crystal  system  method  remark  ⁷¹Ga C_Q [MHz]
a-In–Ga–Zn–O with cation ratio In:Ga:Zn = 3:2:1  Ga atom (bonded to 4 O and 1 H; to 5 O without the defect; 1.74 Å from the defect) at an O vacancy holding one H (charge -1; as H on metal; the missing O was bonded to 1 In, 1 Ga and 1 Zn; nearest metals In at 1.9 Å, Ga at 2.0 Å, Zn at 2.4 Å, In at 2.5 Å and Ga at 3.0 Å)  LAK on r2SCAN geometries  such values missed their lab check; a learned potential made the glass; it may ionize in a larger cell; metals trap two of the electrons, and in HSE06 such forms are almost never as stable as charge +1; includes a lasting rearrangement of the glass  -13.4